Calculated properties

Calculations on rhombohedral Pt3Mg2Si (R-3m, rhombohedral) with DFT (PBEsol) yield a wavenumber of the lowest-lying optical phonon at the Brillouin zone centre (negative if imaginary) of -45.30 cm^-1.
With DFT (PBEsol), we obtain for orthorhombic NiYB2 (Amm2, orthorhombic) a wavenumber of the lowest-lying optical phonon at the Brillouin zone centre (negative if imaginary) of 146.4 cm^-1.
Calculations on tetragonal InK2F5 (P4/mmm, tetragonal) with SG4 yield a wavenumber of the lowest-lying optical phonon at the Brillouin zone centre (negative if imaginary) of -74.15 cm^-1, an orientationally averaged electronic relative permittivity εr,∞ of 1.896, a static refractive index n(0) averaged over directions of 1.377 and a double refraction (ne − no) of 0.032.
With DFT (PBEsol), we obtain for tetragonal InCu2AgS4 (I-42m, tetragonal) a wavenumber of the lowest-lying optical phonon at the Brillouin zone centre (negative if imaginary) of 65.31 cm^-1, a 300 K lattice-scattering resistivity in the basal plane of 39.71 μΩ-cm, a c-axis electron-phonon resistivity at 300 K of 32.15 μΩ-cm, an electron-phonon coupling constant λ of 0.389 and an electronic mean free path ℓ at 300 K of 4.969 nm.
With HSE06 hybrid DFT, we obtain for SbTe5 (P2/m) (+1% biaxial strain in the (001) plane) a wavenumber of the lowest-lying optical phonon at the Brillouin zone centre (negative if imaginary) of -67.87 cm^-1.
Calculations on BaZnGe (P63/mmc) (+2.4% biaxial strain in the (0001) plane) with DFT-LDA yield a wavenumber of the lowest-lying optical phonon at the Brillouin zone centre (negative if imaginary) of 67.17 cm^-1.
Calculations on cubic Al2Co (Fm-3m, cubic) with optB88-vdW yield a wavenumber of the lowest-lying optical phonon at the Brillouin zone centre (negative if imaginary) of 267.0 cm^-1.
Calculations on SrAu2Al3 (P6/mmm) with PET-OMAD-S (machine-learned potential) yield a wavenumber of the lowest-lying optical phonon at the Brillouin zone centre (negative if imaginary) of 77.18 cm^-1.